hydrogen-terminated silicon (111) with one hydrogen atom on every surface atom, band of the umbrella of CH3 bonded to Si (3 modes per cell) at the reacting site after the step Si-H* + SiMe3(NMe2) → Si-SiMe3* + HNMe2, 1.2 nm² surface cell | DFT (PBEsol) (remark: the product may have lower forms) | intensity-weighted mean harmonic frequency 1198 cm-1